DFT results

Task: estimate the r2SCAN+D3(BJ)-ATM result for LaGaOTe2 [Pca2_1, orthorhombic] (in the unit cell of LaGaOSe2).
Answer: calculated energy band gap 0.16 eV

Task: estimate the DFT-PBEsol result for In6P5As [C222, orthorhombic].
Answer: bulk modulus 65 GPa